Computed values

Within PET-OMAD-S (machine-learned potential), NaLi2LaP2 (P-3m1) (remark: without LO-TO splitting) is found to have a top optical phonon of 382 cm⁻¹.
MgMn2C (R3m) was studied in PBEsol (remark: without LO-TO splitting), where its top optical phonon equals 655 cm⁻¹.